{"compound": "orthorhombic Al5Ni2Ca", "space_group": "Immm, orthorhombic", "method": "r²SCAN", "crystallographic density D_x [g cm⁻³]": 3.65, "energy relative to competing phases [meV/atom]": 24, "E_coh [eV/atom]": 4.18, "electronic DOS g(E_F) [per eV per atom]": 0.33}
{"compound": "Y4C5", "space_group": "Pbam", "method": "r2SCAN+rVV10", "γ (most stable face and termination) [J m-2]": 1.01, "WF of the most easily formed facet in its most stable termination [eV]": 3.38}